Calculated properties

Formula; Space group; System; Theory; Remark; Energy relative to the Amm2 ordering [meV per atom]
Mg2Cd2S3Se; Cmm2; -; r²SCAN; -; -0.903
Sr2PdLiAs2; Pmmn; -; r²SCAN; doubtful: it includes the strain energy of another functional's geometry; 16.88
GaAl3SbPAs2; Imm2; Imm2 order with 50% unlike pairs; BEEF-vdW; doubtful: it includes the strain energy of another functional's geometry; 15.17
monoclinic PbZnPt₃Sb; #8; -; SevenNet-l3i5 (machine-learned potential); -; -10.69
orthorhombic Al₃GaP₂As₂; #35; -; GFN1-xTB (tight binding); -; -1.752
monoclinic GaInSc₂N₄; #6; -; r²SCAN; -; -14.43
orthorhombic Mg₆Ba₂Si₂Ge; #46; -; HSEsol; doubtful: it includes the strain energy of another functional's geometry; 0.037
orthorhombic In₂NiIr₂Ti₃Si; #38; Pm ordering, 30% unlike pairs; PBEsol0+SOC; doubtful: it includes the strain energy of another functional's geometry; -0.050